{"formula": "AgHf3K3S8", "sg": "R-3m, rhombohedral", "xc": "r2SCAN", "splitting of the top two valence bands [eV]": 0.83}